{"formula": "CH3C(CH2)CH3 adsorbed on Si-terminated hexagonal MoSi2(10-11)", "xc": "rev-vdW-DF2", "remark": "this method missed its lab check on binding energies", "G_ads (harmonic), 10 Pa, 200 °C [eV]": 0.05, "G_ads (harmonic), 10 Pa, 300 °C [eV]": 0.33, "G_ads (harmonic), 10 Pa, 400 °C [eV]": 0.60}
{"formula": "cyclo-CH(O)CHCHCHCHCH_ads at the Ru(10-15) surface", "xc": "r²SCAN+rVV10//rev-vdW-DF2", "remark": "the same calculation in rev-vdW-DF2 missed its lab check", "ΔEf (vs. H2O(g), CH4(g), H2(g)) [eV]": 5.01}
{"formula": "amorphous InGaZnO4 of low density (5.53 g/cm³)", "case": "O atom (bonded to 2 Ga and 1 Zn; 3.23 Å from the defect) at an O vacancy (charge 0; the missing O was bonded to 1 In, 1 Ga and 2 Zn; nearest metals Ga at 1.6 Å, Zn at 1.8 Å, In at 2.2 Å, Zn at 2.6 Å and Ga at 3.5 Å)", "xc": "r2SCAN", "remark": "not checked against measurements; a learned potential made the glass; with the core hole its sign may differ", "initial-state O 1s core-level shift (CLS) from the mean O binding energy in the defect-free film [eV]": 0.00, "change in the atom's initial-state O 1s binding energy on introducing the defect [eV]": -0.12}
{"formula": "TiCl4 adsorbed on hydroxylated MgO(111), with 13.1 bridging OH per nm²", "case": "coverage 1.09 per nm², intact", "xc": "r²SCAN+rVV10", "remark": "not checked against measurements; a bond of the surface opens", "adsorption energy E_ads (negative = exothermic) [eV]": -1.88}
{"formula": "ZrCl4 + HI → ZrCl3I + HCl protolysis transition state in the gas phase", "case": "singlet pathway", "xc": "ωB97X-D3(BJ)", "interatomic distance R(Zr-Cl) of the cleaving bond [Å]": 2.54, "breaking-bond Zr-Cl MBO": 0.66, "interatomic distance R(H-I) of the cleaving bond [Å]": 1.85, "breaking-bond H-I MBO": 0.52, "Zr-I distance (forming bond) [Å]": 2.94, "Mayer bond order between the bond-forming Zr and I atoms": 0.60}
{"formula": "Cu(acac)2 adsorbed on Cu(111)", "case": "acac: acetylacetonate", "xc": "rev-vdW-DF2", "ΔE_ZPE upon adsorption [eV]": -0.07, "Bader charge on the adsorbate (net) [e]": -0.69, "change in work function due to adsorption of one adsorbate per 1.41 nm² [eV]": -0.91, "highest harmonic vibrational frequency of the adsorbate [cm⁻¹]": 3099}
{"formula": "CaAl2", "sg": "Fd-3m, No. 227", "case": "vacancy-mediated Ca self-diffusion jump, d = 3.46 Å, Δ(x, y, z) = (0.25, 0.25, 0.25) in fractional coordinates", "xc": "LAK + a wind-force scattering model", "remark": "the same calculation in r2SCAN missed its lab check", "electromigration wind-force coefficient K, Z*_wind × ρ, with j parallel to the jump vector (negative = force in the direction of electron flow) [micro-ohm cm]": -38}
{"formula": "Al,V-codoped polar orthorhombic HfO2 (Pca2₁) with 3.12% Al and 3.12% V on the cation sites", "case": "0 GPa, Hf30AlVO64 quasirandom supercell, single configuration", "xc": "r²SCAN+rVV10", "volume per cation site [Å^3]": 32.98, "mean polar off-site displacement of the anion sublattice from fluorite [Å]": 0.255}
{"formula": "amorphous mixed oxide of indium, gallium and zinc in the atomic proportions 1:2:1", "case": "In atom (bonded to 6 O at 2.03 to 2.49 Å), pristine structure from quench run 3", "xc": "r²SCAN with semicore states", "remark": "such values missed their lab check, which had only other elements; a learned potential made the glass", "QCC C_Q for In-115 [MHz]": -438}
{"formula": "OH-terminated amorphous Al2O3 (7.2 OH nm⁻²)", "case": "C atom (in a molecule with no bond to the surface; bonded to 2 C and S) of intact adsorbed PhSH, θ = 0.90 nm⁻²", "xc": "PBEsol ΔSCF on r²SCAN+rVV10 geometries", "remark": "not checked against measurements; one small patch, and a learned potential made the glass; the surface is metastable, as it has a lower form", "core-level C 1s binding-energy shift (relative to C bonded to 2 C and S in gaseous PhSH) [eV]": -0.22}
{"formula": "aqueous conversion of [Ca(C4H4O6)(H2O)5] (dodecahedral, singlet, ligand bound by 2 alcohol OH and 1 carboxyl O, protonated at coordinated alcohol O ×2) to [Ca(C4H4O6)(H2O)5] (capped trigonal prismatic, singlet, ligand bound by 2 carboxyl O, protonated at alcohol O ×2)", "case": "ligand, in any protonation state: L-tartrate", "xc": "ωB97M-V/SMD//B3LYP-D4 with no outer waters", "remark": "not checked against measurements", "ΔG° at 25 °C [kJ mol⁻¹]": -1.0}
{"formula": "NbAs", "sg": "I41md, No. 109", "case": "unsupported (001) film with a thickness of 0.59 nm, made, 4 atomic layers thick, inequivalent surfaces, Nb-terminated top covered by an ordered hydrogen overlayer at 8.3 atoms nm⁻²", "xc": "PBEsol on rescaled r²SCAN geometries", "remark": "not checked against measurements", "E_ads per H atom (vs. ½ H2, negative = exothermic, ZPE excluded) [eV]": -0.91}